Relaxed structures from a DFT study of interstitial O near the interface of amorphous La2O3 on amorphous SiO2

They can include metastable forms and reference structures, such as a clean host or a free molecule. Learned potentials proposed many of the starting structures, and made any amorphous part.

A periodic cell (La72O249Si70, charge -2), relaxed in HSE06:
391
Lattice="11 11 0 -11 11 0 0 0 26.0342" pbc="T T T"
Si 1.368 3.853 0.103
La 4.877 10.433 0.125
La -6.142 10.451 0.087
Si 1.347 14.868 0.07
O -5.346 8.104 0.242
O 5.677 8.098 0.258
O 0.992 8.168 0.344
O 0.958 19.146 0.333
La -9.696 11.847 0.493
La 1.296 11.87 0.51
O -3.621 10.783 0.553
O 7.386 10.796 0.583
La -2.284 2.999 0.814
O 9.953 11.385 0.839
La -2.32 13.992 0.808
O 0.107 3.208 0.876
O 2.716 3.281 0.876
O -1.057 11.369 0.857
O 0.082 14.242 0.853
O 2.693 14.319 0.863
La -0.665 6.447 0.978
La -0.687 17.424 0.954
O -8.014 10.46 1.104
O 2.996 10.524 1.129
La 2.805 17.962 1.411
La 2.817 7.003 1.469
O 6.127 14.248 1.535
O -4.867 14.259 1.55
O -2.218 15.917 2.247
O -2.19 4.906 2.256
La -3.809 8.935 2.391
O -5.641 10.566 2.424
O 5.382 10.568 2.439
O -1.606 8.122 2.529
La 7.21 8.938 2.49
O -1.529 19.193 2.538
O 0.91 17.108 2.61
O 0.895 6.224 2.679
La -4.536 5.291 2.792
O 4.096 5.611 2.945
O -9.716 11.876 2.947
O -2.389 13.015 2.853
O 8.599 12.993 2.853
La -4.53 16.255 2.865
O 4.082 16.629 2.92
O 1.252 11.927 2.961
O 3.077 8.328 3.344
La -0.964 11.021 3.338
La 10.044 10.997 3.31
La 2.733 3.731 3.399
O -8.165 8.264 3.362
La 6.363 12.506 3.416
La 2.675 14.752 3.384
La -7.879 10.572 3.486
La 3.119 10.626 3.517
La -4.59 12.431 3.517
O 6.404 7.419 4.038
O -4.65 7.452 3.972
O -6.863 13.161 4.136
O 4.098 13.187 4.085
O -3.149 10.203 4.236
O 7.893 10.201 4.329
La -1.456 14.801 4.313
La 0.107 18.497 4.253
La -1.475 3.803 4.351
La -0.095 7.441 4.356
O 6.921 15.052 4.539
O -4.033 14.977 4.601
O 0.309 9.708 4.809
O 0.97 3.543 4.892
La -7.007 7.067 4.945
O 0.926 14.571 4.917
O 0.329 20.74 4.87
La 3.981 7.045 4.977
O -0.924 1.543 5.07
O -1.015 12.555 5.132
O 3.538 4.784 5.617
O 3.523 15.836 5.591
O -1.016 16.759 5.634
O -0.958 5.617 5.688
O 6.393 12.455 5.722
La 1.186 1.44 5.847
O -4.609 12.315 5.832
La 1.127 12.443 5.912
O 1.75 7.243 5.982
La -3.637 8.576 5.966
O -8.024 10.683 5.986
O 2.894 10.736 6.008
La 7.315 8.547 6.073
O 1.78 18.291 6.053
La -5.68 14.376 6.198
La 5.308 14.431 6.158
La 8.458 11.954 6.55
La 1.365 5.051 6.751
O -5.799 8.153 6.805
O 5.168 8.165 6.832
La -2.488 11.937 6.765
La 1.393 16.076 6.768
La 1.246 9.318 7.004
La 1.332 20.37 7.048
O -1.808 7.965 7.222
O -2.28 3.085 7.536
O 7.266 10.283 7.638
O -0.388 10.987 7.647
O -2.294 14.141 7.579
O -3.648 10.129 7.716
La -6.143 10.495 7.694
La 4.766 10.49 7.733
O 10.57 10.95 7.664
O -2.246 18.904 7.742
O 1.426 2.736 7.763
O 1.397 13.773 7.785
La -2.234 16.616 7.76
La -2.23 5.768 8.03
O -4.763 4.918 8.102
O -4.761 15.979 8.051
O 4.918 12.994 8.232
O -6.01 13.016 8.294
O 2.773 9.695 8.623
O -0.117 16.27 8.599
O -0.094 5.276 8.656
O -8.219 9.926 8.694
O 2.863 16.391 8.812
O 2.897 5.4 8.852
La -6.223 6.737 9.014
La 4.808 6.805 9.049
La -1.685 9.335 9.15
La -0.506 2.876 9.234
La 9.231 9.733 9.16
La 6.97 13.886 9.175
La -0.492 13.94 9.295
La -4.031 14.038 9.284
La -7.867 13.944 9.375
La 3.119 13.952 9.373
O -5.852 9.106 9.766
O 5.194 9.125 9.772
O 8.847 12.284 9.939
O -2.227 12.54 10.004
O -2.383 4.272 10.094
O -2.574 7.313 10.102
O -2.433 15.606 10.128
La 1.121 17.14 10.445
La 1.212 6.095 10.45
O 0.361 8.64 10.514
O -0.134 19.404 10.458
O 1.174 3.671 10.737
La 2.676 9.775 10.85
O 1.127 14.737 10.772
La -7.94 9.838 10.894
O 2.536 12.213 10.852
O -8.268 12.236 10.951
O -5.099 6.47 11.091
O 6.111 6.588 11.132
O 3.212 7.281 11.134
O 3.099 18.293 11.098
O 8.416 9.847 11.424
O -2.398 9.94 11.391
La -4.418 8.716 11.476
O 6.456 13.337 11.49
O -6.845 14.844 11.539
O 4.119 14.767 11.501
O -4.459 13.522 11.575
La 6.302 8.888 11.682
La -2.946 5.519 11.844
La 8.515 12.205 12.14
La -2.995 16.367 12.128
La -2.511 12.152 12.175
O -5.858 10.579 12.335
O 4.743 10.512 12.447
Si -5.625 14.224 12.426
Si 5.376 14.166 12.359
La 2.024 2.602 12.567
O -0.252 6.319 12.618
La -0.721 8.776 12.608
La 1.996 13.593 12.558
La -0.776 19.746 12.609
La 4.256 17.093 12.735
O -0.315 17.264 12.672
La 4.252 6.128 12.795
O -0.006 1.501 12.867
O -9.458 9.651 12.976
O 0.005 12.497 13.02
O -2.164 3.461 13.138
O 1.524 9.716 13.109
O 6.012 15.438 13.095
O 1.978 5.064 13.24
O -2.173 14.4 13.239
O -5.032 15.486 13.233
O 1.954 16.027 13.267
O -2.766 7.637 13.362
O -6.355 13.082 13.37
O 4.606 13.084 13.367
O -2.821 18.586 13.372
Si -6.145 11.468 13.621
Si 4.694 11.482 13.703
Si 0.597 5.661 13.827
O -5.279 7.713 13.78
O 5.679 7.72 13.917
O 9.536 10.728 13.941
Si 0.579 16.617 13.86
O -1.501 10.703 14.001
Si -0.379 0.844 14.311
O -7.583 11.093 14.281
Si -8.934 10.194 14.383
Si -0.426 11.808 14.43
Si -3.866 7.76 14.547
Si 2.022 10.236 14.534
O 3.297 11.255 14.507
Si -1.565 3.552 14.613
O -0.268 4.553 14.646
Si 7.133 7.756 14.602
O 6.053 11.312 14.612
O -4.871 11.387 14.651
Si -1.56 14.508 14.712
O -0.266 15.505 14.705
O 0.97 6.853 14.932
O -10.047 11.209 15.043
O 0.95 17.82 14.951
O -1.04 2.095 15.163
O 0.842 11.134 15.231
O -8.544 8.929 15.336
O -1.091 13.056 15.292
O 3.538 6.402 15.45
O 2.498 8.94 15.407
O -3.681 9.142 15.396
O 7.378 9.164 15.389
O 3.544 17.409 15.425
O -2.722 4.102 15.64
O -3.598 6.601 15.666
O -2.728 15.119 15.689
O -3.575 17.617 15.733
Si 2.227 18.393 15.74
Si 2.231 7.4 15.766
Si -4.285 10.531 15.898
Si 6.702 10.53 15.878
O -5.342 15.794 16.222
O 5.651 15.777 16.173
Si -3.744 5.148 16.322
Si -3.742 16.161 16.383
Si 4.249 5.458 16.617
O 7.802 11.447 16.641
Si 4.249 16.448 16.583
O -3.17 11.377 16.72
O 5.494 10.225 16.913
O -5.538 10.271 16.897
O 3.125 15.335 16.947
O 3.132 4.341 16.979
O 2.092 7.356 17.384
O 2.109 18.38 17.36
O 0.998 2.908 17.735
O 1.005 13.884 17.738
O -3.372 5.168 17.924
O 4.491 6.444 17.878
O 4.493 17.424 17.852
Si -2.685 12.156 18.039
Si 8.3 12.176 17.985
O -3.365 16.173 17.977
O -1.091 1.365 18.068
O -1.077 12.335 18.131
Si 2.401 3.558 18.188
O -3.393 13.604 18.179
O 7.583 13.611 18.18
Si 2.407 14.555 18.166
Si 3.339 7.453 18.427
Si -5.791 9.903 18.436
Si 3.355 18.447 18.404
O -7.052 8.921 18.542
Si 5.206 9.89 18.455
O 3.922 8.933 18.553
O -7.574 13.393 18.625
O 3.443 13.407 18.618
Si -0.231 2.565 18.737
Si -0.212 13.553 18.758
O -1.215 3.846 18.892
Si -2.836 3.964 18.864
O -1.196 14.838 18.901
Si -2.817 14.95 18.884
O -4.444 9.195 19.04
O 6.524 9.168 19.102
O 4.857 11.255 19.249
O -6.154 11.247 19.264
O 7.891 11.346 19.295
O 1.984 4.544 19.412
O -3.114 11.383 19.383
O 1.984 15.554 19.379
Si -7.218 12.328 19.783
Si 3.793 12.336 19.772
O 2.882 17.95 19.839
O 2.872 6.949 19.86
Si -3.378 9.941 20.012
Si 7.624 9.948 20.01
O 0.366 2.171 20.201
O -1.934 9.233 20.24
O 9.063 9.232 20.244
O 0.393 13.184 20.224
O -8.557 11.565 20.269
O 2.457 11.567 20.254
O -3.327 4.083 20.402
O -3.311 15.056 20.418
Si 2.519 16.547 20.533
Si 2.52 5.545 20.56
O -6.582 13.19 20.997
O 4.429 13.191 20.992
O 3.851 4.836 21.122
Si -9.884 12.029 21.087
Si 1.135 12.02 21.085
O 3.843 15.832 21.103
O 0.327 8.212 21.224
O 0.087 10.807 21.163
O 0.336 19.222 21.207
O 0.07 21.815 21.18
Si -0.726 9.43 21.327
Si -0.729 20.428 21.33
O -4.171 10.129 21.395
O 6.879 10.233 21.404
O 1.489 16.949 21.725
O 1.496 5.95 21.756
Si -6.578 14.541 21.878
Si 4.42 14.546 21.869
Si -3.517 3.829 21.985
Si -3.511 14.815 21.997
O 2.859 8.124 22.237
O 2.862 19.11 22.237
Si 1.345 7.503 22.27
O -5.09 14.878 22.342
O 5.904 14.897 22.337
Si 1.343 18.497 22.253
O 1.672 12.54 22.52
O -9.351 12.572 22.517
O -2.971 13.362 22.501
O 8.015 13.37 22.487
O -2.813 4.994 22.83
O -1.442 9.452 22.761
O -2.818 15.993 22.831
O -1.439 20.425 22.765
Si -4.683 10.078 22.892
Si 6.317 10.124 22.882
O 4.767 9.704 23.022
O -6.235 9.682 23.088
O -7.452 14.31 23.217
O 3.541 14.314 23.205
Si 3.874 8.412 23.442
Si -7.134 8.376 23.455
O -4.594 11.534 23.579
O 6.382 11.566 23.604
O -3.816 9 23.717
O 7.171 9.036 23.707
O -6.124 7.178 23.81
O 4.878 7.216 23.818
O 0.852 7.787 23.774
Si -8.522 13.185 23.783
Si 2.484 13.18 23.782
O 0.835 18.767 23.754
Si -2.231 8.704 23.931
Si -3.439 12.65 23.898
Si 7.557 12.673 23.897
Si -2.253 19.713 23.937
O -1.962 7.135 23.957
O -2.016 18.138 23.992
Si -2.661 5.698 24.281
Si -2.7 16.692 24.287
O -2.197 11.868 24.603
O 8.79 11.872 24.598
O 1.395 2.998 24.686
O 1.384 13.985 24.671
O -7.96 8.691 24.821
O 3.059 8.752 24.811
O -10.055 10.32 24.775
O 0.94 10.344 24.792
O -7.633 12.301 24.794
O 3.384 12.325 24.805
O -4.039 13.703 24.925
O 6.984 13.741 24.922
O -4.101 6.034 24.972
Si 1.356 8.839 24.976
O -4.156 16.982 24.963
Si 1.337 19.81 24.966
Si -5.483 6.828 25.287
Si 5.496 6.835 25.297
O -1.791 4.936 25.353
O -1.826 9.301 25.369
O 9.162 9.313 25.369
O -1.826 15.929 25.356
La -6.139 14.489 25.791
La 4.851 14.455 25.769
Si -2.176 10.818 25.892
Si 8.817 10.827 25.896
O 1.375 5.429 26.029
O 4.529 5.768 26.014
O 1.358 16.442 25.951
O 4.579 16.74 26.012
